gas-phase ligand exchange MoCp2Cl2 + AlH3 → MoHCpCl2 + AlH2Cp; PBE0-D3(BJ)//ωB97X-D3(BJ) (remark: not checked against measurements; a lower saddle may exist); transition-state enthalpy at 298 K (relative to the separated reactants, triplet path, step 1 of 2) -2.2 kJ/mol
Ir(111)-(2×2) with 0.25 ML of O in fcc sites, surface Ir atom (bonded to 9 Ir, and to Cl of the adsorbate; 1.2 Å below the adsorbate-free surface's top heavy atom) beside intact adsorbed SiCl2, coverage 0.98 per nm²; RPBE ΔSCF on r²SCAN+rVV10 geometries (remark: its lab check passed, but had no case like this; a bond of the surface opens); core-level Ir 4f7/2 binding energy (from the Fermi level, calibrated to one measured line) 60.43 eV; core-level Ir 4f7/2 binding-energy shift (relative to the substrate's own line) -0.38 eV
a-In-Zn-O (cation ratio In:Zn = 1:3), O atom (bonded to 1 In and 3 Zn at 1.90 to 2.17 Å), defect-free, quenched sample 5; r²SCAN (remark: such values missed their lab check; a learned potential made the glass); quadrupole coupling C_Q of ¹⁷O 1.06 MHz; field-gradient asymmetry η 0.24
amorphous Ga-Zn oxide (Ga:Zn = 1:1), O atom (bonded to 2 Ga and 1 Zn; 2.75 Å from the defect) at an O vacancy with one H 2.2 Å away (charge -1; as H on metal; the missing O was bonded to 1 Ga and 3 Zn; the metals nearest to the vacant site are Zn at 1.5 Å, Zn at 1.9 Å, Zn at 2.1 Å, Ga at 2.3 Å and Ga at 3.4 Å); HSE06 on r²SCAN geometries (remark: such values missed their lab check; a learned potential made the glass; the structure isn't a minimum in HSE06; metals trap two of the electrons); quadrupole coupling C_Q of ¹⁷O 5.30 MHz
tetragonal barium titanium oxide, ruthenium at the barium position (Ru_Ba); HSE (remark: the perfect host is probably unstable at 0 K; this charge state isn't settled); distance from the Ru atom to its nearest neighbour, O (charge +6) 1.59 Å; displacement of the Ru atom from the lattice site (charge +6) 1.10 Å; distance from the Ru atom to its nearest neighbour, O (charge +5) 1.60 Å; displacement of the Ru atom from the lattice site (charge +5) 1.08 Å
bare, unpassivated amorphous Al2O3, O atom (in C2H5O; bonded to C, and to Al of the surface; accepting an H bond from O) of reacted EtOH (split into C2H5O (on Al) and H (on O)), coverage 0.90 per nm²; HSE06 ΔSCF on r²SCAN+rVV10 geometries (remark: one small patch, and a learned potential made the glass; other products may be lower); core-level O 1s binding energy (from the vacuum level of the adsorbate-free surface, calibrated to one measured line) 537.01 eV; core-level O 1s binding-energy shift (relative to the substrate's own line) 0.18 eV
Mg solute at the fcc Cu Σ3 (111)[1-10] STGB (coherent twin), 1.51 solute atoms per nm²; GGA-PBEsol (remark: the same calculation in r2SCAN missed its lab check; the solute's site lies off the boundary plane); segregation energy from its most stable site in bulk Cu (negative if bound) (most stable site) 0.00 eV
hafnium zirconate in No. 7, scandium at the hafnium position (Sc_Hf), net spin 1 μB at charge 0 and 0 μB at charge -1; HISS (remark: the same atoms are lower as another defect; such values missed their lab check); emission width at 0 K (electron capture at charge 0) 0.58 eV